Computed values

Formula; Space group; Theory; ΔH_f [eV atom⁻¹]
Ba2CuO2(BO3); I-42m; r²SCAN; -2.32
CrCuSrF₆; P2₁, no. 4; r2SCAN+U; -3.03
Cs4AgSb2Cl12; P4/mmm; HSEsol; -1.43
Co₄Mn₂SiAs; P4/mmm, no. 123; r²SCAN; -0.35
Al₅Mo₃Ti₂; Pmmm, no. 47; r²SCAN; -0.32
BaLa2O4; Fd-3m; r²SCAN; -3.42
RuSi₂O₇; P1̄, no. 2; r2SCAN+rVV10; -2.16
scandium niobate; Pnc2, no. 30; r2SCAN+U; -3.44
SnBe₄S₄; R3̄m, no. 166; r2SCAN+rVV10; -1.03
Ti₂Sc₄O₃N₃; P3̄m1, no. 164; r²SCAN; -2.60
NiLu₂O₄; P1̄, no. 2; r2SCAN+U; -3.05
Zr₃GaN₅; P6₃/mmc, no. 194; r²SCAN; -1.33